Simulation summary

We ran r²SCAN on Ca2Pd2Pb (Immm) and found that its formation energy is -0.7 eV per atom.